DFT results

1. H<sub>2</sub>F<sub>3</sub>⁻-mediated Si–N bond breaking in the Si(NH<sub>2</sub>)<sub>3</sub>-N(SiH<sub>3</sub>)<sub>2</sub> cluster model of silicon nitride in water, 3 additional explicit H₂O, etchant at 1 mol L⁻¹, associative reaction path: B3LYP-D4/C-PCM (remark: this method missed its lab check; probably overstates the barrier, as another protonated group would leave first; ωB97M-V's Si-N barriers are far below those from measured etch rates) rise in G at 25 °C evaluated between the same two points as the ωB97M-V barrier 58.9 kJ/mol
2. β-Si3N4(0001) with 6.0 NH2 and 6.0 NH per nm², band of the scissor of NH2 bonded to Si (one mode per cell) at the reacting site after the step N-HfCl3* + NH3 → N-HfCl2(NH2)* + HCl (earlier: HfCl4 binds at N-H and loses Cl as HCl), 1.5 nm² cell: rev-vdW-DF2 (remark: not checked against measurements; the product may have lower forms) integrated IR absorption intensity per cell, polarised along the surface normal 20 km/mol
3. a-InGaZnO<sub>4</sub> at a low density of 4.75 g/cm³, O atom (bonded to 2 Ga and 1 Zn at 1.82 to 2.10 Å), pristine, quenched model 8: r2SCAN with semicore states (remark: such values missed their lab check; a learned potential made the glass) electric quadrupole coupling constant C_Q of the O-17 nucleus 4.95 MHz
4. amorphous SiO2 with 4.1 OH per nm², hexamethyldisilazane adsorbed, 1.45 nm² cell, gas at 10 Pa: transition-state theory on HSE06-D3(BJ)//r2SCAN+rVV10 (remark: not checked against measurements; one patch of a glass that a learned potential made; the reference surface relaxed to a lower form; the slab has a lower form) log10(θ) at adsorption-desorption equilibrium for the intact molecule, 250 °C, reactions ignored -3.2
5. gaseous Ag(guan), guan: N,N'-diisopropyl-2-dimethylamidoguanidinato: PBE0-D3(BJ) dipole moment of the molecule, μ 0.35 D, HOMO energy, E<sub>HOMO</sub> -5.44 eV, theoretical H-L gap 3.53 eV, ZPE 756.7 kJ/mol, standard molar entropy at 298 K 553 J/(mol K), wavenumber of the strongest IR-active mode in the harmonic approximation 1514 cm⁻¹
6. L21 Ni<sub>2</sub>TiSn, r2SCAN-optimized geometry: r2SCAN + Boltzmann transport with a constant mean free path (remark: this method missed its lab check; the lattice has imaginary phonons at 295 K in one or more functionals) ordinary R<sub>H</sub> (295 K, B → 0) 2.99 ×10⁻¹⁰ m³/C
7. gaseous IrI(CO)3, name: tricarbonyliodoiridium: ωB97M-V without VV10//ωB97X-D3(BJ) (remark: not checked against measurements) static isotropic electronic polarizability α<sub>iso</sub> 17.8 Å^3
8. bare Ru(0001), reaction [C4H9S]* + AlCl3 → Cl* + [C4H9S]AlCl2* at a full inhibitor layer of butanethiol (bound by BuSH → C4H9S* + ½ H2; 5.7 per nm²), less one molecule per cell,, 1.57 nm² cell: rev-vdW-DF2//r2SCAN+rVV10 (remark: not checked against measurements) ΔE<sub>rxn</sub> (separated reactants → adsorbed products) -1.35 eV
9. an isolated pair of neutral Ca and Sb atoms, lowest electronic state found, the interaction energy over the bare nuclei's repulsion: scalar-relativistic r2SCAN (remark: not checked against measurements) Coulomb screening function at an internuclear distance of 1.2 Å 0.00655, Coulomb screening function at an internuclear distance of 1.3 Å 0.00486, Coulomb screening function at an internuclear distance of 1.4 Å 0.00355, Coulomb screening function at an internuclear distance of 1.5 Å 0.00259, Coulomb screening function at an internuclear distance of 1.6 Å 0.00188, Coulomb screening function at an internuclear distance of 1.8 Å 0.000965
10. the gas-phase protolysis Ru(dmpd)2 + HCOOH → Ru(HCOO)(dmpd) + Hdmpd, Hdmpd: 2,4-dimethyl-1,3-pentadiene, dmpd: 2,4-dimethylpentadienyl: ωB97M-V//ωB97X-D3(BJ) (remark: this method missed its lab check on transition metals' reaction enthalpies) enthalpy change from reactants to products at 298 K 76.9 kJ/mol, Δ<sub>r</sub>G(100 °C, 1 bar) 51.3 kJ/mol, Δ<sub>r</sub>G(200 °C, 1 bar) 45.1 kJ/mol, Δ<sub>r</sub>G(300 °C, 1 bar) 39.0 kJ/mol, Δ<sub>r</sub>G(400 °C, 1 bar) 33.1 kJ/mol
11. W(CO)<sub>5</sub>* dissociation into W(CO)<sub>4</sub>* and CO* on W(110): rev-vdW-DF2 (remark: this method missed its lab check) activation barrier relative to the adsorbed reactant 0.20 eV
12. cubic Cu (copper) (Fm-3m), Mn solute substituting for Cu at the edge dislocation with Burgers vector 1/2⟨110⟩, slip vector 1/2⟨110⟩ on (111), line sense along ⟨112⟩, one defect per 8.7 Å of dislocation length: r2SCAN on PBEsol geometries (remark: this method missed its lab check) binding energy to the dislocation (positive = attractive) 0.16 eV
13. reaction cyclo[CH2CH2CHCHCH]* → CpH* + H* on Si-terminated PtSi(011) (axes b < a < c): optB88-vdW//rev-vdW-DF2 (remark: not checked against measurements) reaction energy with each species adsorbed separately -0.43 eV
14. a-Ga<sub>2</sub>O<sub>3</sub>, O atom (bonded to 3 Ga; 2.45 Å from the defect) at interstitial H (charge -1; as H on metal; nearest metals Ga at 1.6 Å, Ga at 1.7 Å, Ga at 2.5 Å, Ga at 2.6 Å and Ga at 3.2 Å): LAK on r2SCAN geometries (remark: such values missed their lab check; a learned potential made the glass; usually not the lowest form at this charge) electric quadrupole coupling constant C_Q of the O-17 nucleus 5.27 MHz
15. monoclinic hafnium(IV) oxide, Si<sub>Hf</sub>–H<sub>i</sub> pair, charge +1, C1 symmetry, atom: the defect's H, with 1 O and 1 Hf as neighbours: r²SCAN highest single-atom vibrational wavenumber with all other atoms frozen 3178 cm⁻¹, Einstein wavenumber along the intermediate principal axis (all other atoms fixed) 1068 cm⁻¹, Einstein wavenumber along the softest principal axis (all other atoms fixed) 793 cm⁻¹
16. gas-phase dissociative ionization e⁻ + Ta(NtBu)(NMe2)2 → Ta(NMe2)2 + NtBu⁺ (rearranged) + 2 e⁻: B2GP-PLYP-D3(BJ)//ωB97X-D3(BJ) (remark: not checked against measurements) 0 K thermochemical limit for the reaction 12.17 eV
17. the gas-phase dissociation SbH2(OMe) → SbH2 + OCH3: PBE0-D3(BJ)//ωB97X-D3(BJ) (remark: not checked against measurements) bond dissociation energy at 0 K 2.54 eV
18. gas-phase protolysis Al(CH3CH(CH3)O)(CH3)2 + HCOOH → Al(HCOO)(CH3)2 + CH3CH(CH3)OH: CCSD(T)//ωB97X-D3(BJ) enthalpy change from reactants to products at 298 K -67.8 kJ/mol
19. amorphous In-Ga-Zn oxide (In:Ga:Zn = 3:2:1), O atom (bonded to 1 In and 2 Ga; 3.61 Å from the defect) at interstitial H (charge +1; as a hydroxyl; nearest metals Zn at 2.4 Å, Ga at 2.5 Å, In at 2.6 Å, In at 2.9 Å and Ga at 3.0 Å): LAK on r2SCAN geometries (remark: such values missed their lab check; a learned potential made the glass) electric quadrupole coupling constant C_Q of the O-17 nucleus 3.36 MHz
20. Cu(hfac) adsorbed on Al-terminated θ-CuAl2(001), hfac: hexafluoroacetylacetonate: rev-vdW-DF2 (remark: this method missed its lab check) formation energy (reference states: Cu(s), H<sub>2</sub>O(g), CH<sub>4</sub>(g), HF(g), H<sub>2</sub>(g)) 6.91 eV
21. ZrB2 (P6/mmm), Cu migration by the interstitial mechanism: optB86b-vdW on r2SCAN geometries (remark: not checked against measurements) barrier to migration parallel to the (001) plane 2.41 eV, E<sub>m</sub> (3D) 2.58 eV, energy of the true interstitial relative to the lowest-energy configuration, in which it occupies a host site 2.16 eV, E<sub>m</sub> for the direct interstitial mechanism, solute never residing on a host site 0.25 eV
22. diamond cubic Si (Fd-3m), In on Si's site next to interstitial Si, charge 0, spin 1/2, about Cs symmetry, nucleus: Si with 5 Si at 2.33 to 2.56 Å, 2.56 Å from the atom with the most spin, mean of 2 alike: PBEsol on HSE06 geometries (remark: probably depends on the cell's size; the isotropic part lacks core polarization) isotropic HFCC of ²⁹Si -25.3 MHz, anisotropic ²⁹Si hyperfine constant b (A∥ = a + 2b) -1.06 MHz
23. amorphous In-Ga-Zn oxide (In:Ga:Zn = 1:3:2), O atom (bonded to 2 Ga and 2 Zn; 2.77 Å from the defect) at interstitial H (charge -1; as H on metal; nearest metals Zn at 1.6 Å, Ga at 2.2 Å, Zn at 2.7 Å, Ga at 2.9 Å and In at 3.0 Å): HSE06 on r2SCAN geometries (remark: such values missed their lab check; a learned potential made the glass; usually not the lowest form at this charge) electric quadrupole coupling constant C_Q of the O-17 nucleus 2.89 MHz
24. transition state of the gas-phase reaction Ru(C6H6) + Si(OH)(NH2)3 → RuH(OSi(NH2)3)(C6H6), singlet path; second reactant: a molecular model of a silanol on nitride; surface modeled: silicon nitride: ωB97X-D3(BJ) (remark: another of the model's groups binds in the highest saddle, which may lie too low) magnitude of the imaginary wavenumber 1150 cm⁻¹, Ru–N distance for the extra bond between the two reactants 2.19 Å, Mayer bond order (MBO) of the additional Ru–N bond linking the reactants 0.42, Hirshfeld charge of the first reactant fragment 0.06 e
25. Ir(111) with a terrace Br coverage of 3.9 nm⁻², etch step *IrBr + *Br → IrBr2(g) (the Ir is an adatom, and takes Br from the terrace), periodic surface cell, 1.02 nm² in area: r2SCAN+rVV10 (remark: not checked against measurements) E<sub>a</sub> 0.05 eV, reverse reaction barrier with the products still adsorbed 0.15 eV
26. amorphous In-Zn oxide (In:Zn = 1:3), O atom (bonded to 1 In and 3 Zn; 3.02 Å from the defect) at an O vacancy holding one H (charge -1; as H on metal; the missing O was bonded to 3 In and 1 Zn; nearest metals In at 1.7 Å, Zn at 2.0 Å, Zn at 2.2 Å, Zn at 2.7 Å and Zn at 3.0 Å): HSE06 on r2SCAN geometries (remark: such values missed their lab check; a learned potential made the glass; it may ionize in a larger cell; metals trap two of the electrons, and in HSE06 such forms are almost never as stable as charge +1) electric quadrupole coupling constant C_Q of the O-17 nucleus -2.52 MHz
27. orthorhombic ZrSi<sub>2</sub> (zirconium disilicide) (Cmcm), B<sub>Si</sub> defect, Wyckoff 4c site of Si, shortest interatomic distance 2.60 Å (to Si): r2SCAN + defect scattering theory (remark: not checked against measurements) orientationally averaged specific residual resistivity (dilute limit) 2.33 μΩ cm per at.%, Δρ<sub>0</sub>,a/c in the dilute limit 1.32 μΩ cm per at.%, residual resistivity increase per at.% of defects along [010], dilute limit 4.65 μΩ cm per at.%, specific residual resistivity along the c axis (dilute limit) 1.01 μΩ cm per at.%
28. amorphous Ga-Zn-O with Ga:Zn = 1:5, Zn atom (bonded to 4 O at 1.91 to 2.04 Å), pristine, quenched model 1: r²SCAN (remark: such values missed their lab check; a learned potential made the glass) electric quadrupole interaction constant C_Q(⁶⁷Zn) 18.1 MHz, asymmetry parameter of the nuclear quadrupole interaction 0.86
29. the reaction TiBr4* + SiCl3* → TiBr3* + SiBrCl3* on Si/Ti-terminated C54-TiSi2(131) (axes a < b < c): harmonic transition-state theory on r2SCAN+rVV10//rev-vdW-DF2 (remark: the same calculation in rev-vdW-DF2 missed its lab check on barriers; close to its periodic image, so may depend on the cell's size; further bonds break past the saddle) log10 of the forward rate coefficient in s⁻¹ per surface site at 200 °C, for unit coverages of the reactants -3.2, log10 of the forward rate coefficient in s⁻¹ per surface site at 300 °C, for unit coverages of the reactants -0.4, log10 of the forward rate coefficient in s⁻¹ per surface site at 400 °C, for unit coverages of the reactants 1.5, log10 of the reverse rate coefficient in s⁻¹ per surface site at 300 °C, for unit coverages of the reacting species 12.8
30. Zr5Ge3 (P63/mcm), r2SCAN structure: r2SCAN + SOC ballistic conductance per unit area across the (0001) plane 0.354 ×10¹⁵ S/m², ballistic conductance per unit area across the (10-10) plane 0.237 ×10¹⁵ S/m², ballistic conductance per unit area across the (11-20) plane 0.240 ×10¹⁵ S/m², ballistic conductance per unit area across the (10-11) plane 0.330 ×10¹⁵ S/m²
31. tetragonal (P42/nmc) ZrO<sub>2</sub>:Co with Co at a cation-site fraction of 3.12% and compensating V_O at an O-site fraction of 1.56%, fully relaxed, single Zr<sub>31</sub>CoO<sub>63</sub> SQS: r2SCAN+rVV10 effective CN of Co 4.4, d<sub>mean</sub>(Co), bond length 2.055 Å, effective CN of Zr 6.7, d<sub>mean</sub>(Zr), bond length 2.155 Å, effective CN of O 3.4, d<sub>mean</sub>(O), bond length 2.153 Å
32. Zr-doped rocksalt GaN with Zr on 12.5% of cation sites and charge-compensating cation vacancies on 4.17%, fully relaxed, single Ga<sub>40</sub>Zr<sub>6</sub>N<sub>48</sub> SQS: r²SCAN (remark: the same calculation in r2SCAN+rVV10 missed its lab check) ΔE relative to wurtzite 635.2 meV per formula unit